Computed values

[GGA-PBE] (100)-oriented HfSi2 surface (Fddd), t_film = 3.8 Å: work function = 3.71 eV [experimental value: HfSi2 (Cmcm): work function = 4.51 eV (298 K)]
[GGA-PBEsol] (110)-oriented LiMg2Pt surface (Fm-3m), t_film = 9.0 Å: work function = 3.92 eV